Computed values

| crystal | symmetry | system | method | result |
|---|---|---|---|---|
| Ru2PtMn | Pmmm | - | PBEsol+DMFT | maximum PM-phase persistent d-shell moment 1.366 μ_B; maximum equal-time d-shell moment 2.483 μ_B; m*/m_band 1.822 |
| FeCo2Ni2 | R3m | -0.75% (0001) biaxial strain | PBEsol+DMFT | maximum PM-phase persistent d-shell moment 1.440 μ_B; maximum equal-time d-shell moment 2.231 μ_B; m*/m_band 2.341 |
| Cr3Si | Pm-3n | +1% (001) biaxial strain | PBEsol+DMFT | maximum PM-phase persistent d-shell moment 0.135 μ_B; maximum equal-time d-shell moment 1.928 μ_B; m*/m_band 1.249 |
| MnP-type PdGe | - | under 7.5 GPa pressure | PBEsol+DMFT | maximum PM-phase persistent d-shell moment 0.024 μ_B; maximum equal-time d-shell moment 0.779 μ_B; m*/m_band 1.014 |
| Ir2Ni | P-3m1 | - | PBEsol+DMFT | maximum PM-phase persistent d-shell moment 0.165 μ_B; maximum equal-time d-shell moment 1.051 μ_B; m*/m_band 1.280 |
| W6Fe7 μ phase | - | - | PBEsol+DMFT | maximum PM-phase persistent d-shell moment 0.599 μ_B; maximum equal-time d-shell moment 1.910 μ_B; m*/m_band 1.603 |
| MgVF6 | P4/mmm | P4/mmm order with 67% unlike pairs | PBEsol+DMFT | maximum PM-phase persistent d-shell moment 0.980 μ_B; maximum equal-time d-shell moment 1.385 μ_B |
| Cr6InP | Pm-3 | on the lattice of Cr6AlP | PBEsol+DMFT | maximum PM-phase persistent d-shell moment 0.170 μ_B; maximum equal-time d-shell moment 1.923 μ_B; m*/m_band 1.256 |
| FePd4Ni4 | C2/m | - | PBEsol+DMFT | maximum PM-phase persistent d-shell moment 2.892 μ_B; maximum equal-time d-shell moment 3.021 μ_B |
| Ni2S3 | R-3 | - | PBEsol+DMFT | maximum PM-phase persistent d-shell moment 0.195 μ_B; maximum equal-time d-shell moment 1.132 μ_B; m*/m_band 1.253 |
| Ca2Y3TiO8 | Cm | on the lattice of Ca2Y3LuO8 | PBEsol+DMFT | maximum PM-phase persistent d-shell moment 0.896 μ_B; maximum equal-time d-shell moment 1.332 μ_B |
| Sr2RuPt3Si4 | P-4m2 | - | PBEsol+DMFT | maximum PM-phase persistent d-shell moment 0.016 μ_B; maximum equal-time d-shell moment 1.410 μ_B; m*/m_band 1.021 |
| Ta2CrSi2C5 | P3m1 | - | PBEsol+DMFT | maximum PM-phase persistent d-shell moment 1.804 μ_B; maximum equal-time d-shell moment 2.436 μ_B |
| cubic CsMnCl3 | - | - | PBEsol+DMFT | maximum PM-phase persistent d-shell moment 4.845 μ_B; maximum equal-time d-shell moment 4.860 μ_B |
| Zn2Ni12CuAg | Cmmm | -2.25% biaxial strain in (001), no Poisson relaxation | PBEsol+DMFT | maximum PM-phase persistent d-shell moment 0.242 μ_B; maximum equal-time d-shell moment 1.010 μ_B; m*/m_band 2.013 |
| TiPtAu | I4mm | - | PBEsol+DMFT | maximum PM-phase persistent d-shell moment 0.101 μ_B; maximum equal-time d-shell moment 1.570 μ_B; m*/m_band 1.117 |
| Co4Fe5Ni | P2/m | - | PBEsol+DMFT | maximum PM-phase persistent d-shell moment 2.254 μ_B; maximum equal-time d-shell moment 2.583 μ_B |
| RhPt3Pd2 | P4/mmm | - | PBEsol+DMFT | maximum PM-phase persistent d-shell moment 0.256 μ_B; maximum equal-time d-shell moment 1.304 μ_B; m*/m_band 1.120 |
| MnFe5Ga4 | P4/mmm | +1.12% shear strain between [100] and [001] | PBEsol+DMFT | maximum PM-phase persistent d-shell moment 2.225 μ_B; maximum equal-time d-shell moment 2.773 μ_B |
| Mn12Si5 | R32 | - | PBEsol+DMFT | maximum PM-phase persistent d-shell moment 2.938 μ_B; maximum equal-time d-shell moment 3.263 μ_B |
| VMoS2Te2 | R3m | - | PBEsol+DMFT | maximum PM-phase persistent d-shell moment 0.665 μ_B; maximum equal-time d-shell moment 1.929 μ_B; m*/m_band 1.623 |
| hexagonal ε-NbN | - | under 3 GPa pressure | PBEsol+DMFT | maximum PM-phase persistent d-shell moment 0.123 μ_B; maximum equal-time d-shell moment 1.593 μ_B; m*/m_band 1.130 |
| ErNiGa5 | P4/mmm | - | PBEsol+DMFT | maximum PM-phase persistent d-shell moment 0.034 μ_B; maximum equal-time d-shell moment 0.983 μ_B; m*/m_band 1.046 |
| SrPb3V2O8 | Amm2 | in the Ba3SrV2O8 lattice | PBEsol+DMFT | maximum PM-phase persistent d-shell moment 0.999 μ_B; maximum equal-time d-shell moment 1.603 μ_B |